First-principles data

Calculations on Hg2 S2 Te3 Zn3 (Imm2) ([100] axis strained by +2%, remaining dimensions unchanged) with HSE06 yield a theoretical band gap E$_{g}$ of 0.75 eV.
With HISS, we obtain for Nb3CrC4 (Pm-3m) (+2% biaxial strain in the (001) plane) a theoretical band gap E$_{g}$ of 0.00 eV.